| formula | symmetry | method | calculated gap between the highest occupied and lowest unoccupied levels [eV] |
|---|---|---|---|
| monoclinic Hg7SeTe6 | Cm | LDA | 0.000 |